Q: What does r²SCAN give for KZr₂SbSe₆ in P3̄1m, trigonal?
A: The bulk modulus B0 is 22 GPa.